DFT results

## [CrO3Cl2]²⁻(aq), trig. bipyramidal, 2S + 1 = 1
B3LYP-D4/C-PCM with no outer waters results
bond length d(Cr-Cl): 2.499 Å
Cr–oxo bond length: 1.609 Å

## aqueous [CrO2Cl2(H2O)2], distorted octahedral, singlet
B3LYP-D4/C-PCM with no outer waters results
bond length d(Cr-Cl): 2.277 Å
Cr–oxo bond length: 1.557 Å
distance from Cr to the nearest coordinated water oxygen: 2.272 Å
longest Cr–O(aqua) distance: 2.280 Å